Computed values

crystal	space group	theory	result
NaLiNpBr6	P-31c	r²SCAN+U	nearest-neighbour Li–Br distance 2.76 Å; nearest-neighbour Np–Br distance 2.77 Å; nearest-neighbour Na–Br distance 3.00 Å
TaCo2Rh	P4/mmm	r²SCAN	unscreened Drude plasma energy 4.10 eV; minimum Drude plasma frequency over polarization directions 3.82 eV; lowest plasmon energy 16.00 eV; opaque-surface solar absorptance α_sol 41 %; visible light transmittance of a 10 nm film 9 %; spectral extent of optical hyperbolicity 0.00 eV
Y5IrPd4	P4/mmm	r²SCAN	nearest-neighbour Y–Ir distance 2.97 Å; nearest-neighbour Y–Pd distance 3.01 Å
Rb2NaAmF6	I4/m	r²SCAN shifted to the HSE06 gap	direct-transition absorption onset at α = 1 × 10⁴ cm⁻¹ 7.61 eV; theoretical E_onset − Eg 4.00 eV; direct-transition absorption onset at α = 10 × 10⁴ cm⁻¹ 7.70 eV; coefficient of direct absorption for 589 nm light 0.00 per μm; ideal PCE at 0.5 μm absorber thickness (direct transitions only) 0.1 %
Mg3TaRh4	R-3m	r²SCAN	unscreened Drude plasma energy 3.97 eV; minimum Drude plasma frequency over polarization directions 3.57 eV; lowest plasmon energy 16.03 eV; −ε′/ε″ (633 nm) 0.06; opaque-surface solar absorptance α_sol 42 %; visible light transmittance of a 10 nm film 25 %
Ra2YUO6	I4/m	r²SCAN+U	net magnetic moment μ 0.00 μB/atom
Pd2Au3Sn8	P2/m	r²SCAN	palladium 4d density of states at the Fermi energy per eV per palladium atom 0.13; gold 5d density of states at the Fermi energy per eV per gold atom 0.062; tin 5s density of states at the Fermi energy per eV per tin atom 0.053; tin 5p density of states at the Fermi energy per eV per tin atom 0.45
C10H9N3O2S	P-1	r²SCAN+rVV10	mean Bader basin volume V_Bader of C 10.2 Å^3; mean Bader basin volume V_Bader of H 5.9 Å^3; mean Bader basin volume V_Bader of O 18.1 Å^3; mean Bader basin volume V_Bader of N 15.0 Å^3; mean Bader basin volume V_Bader of S 5.5 Å^3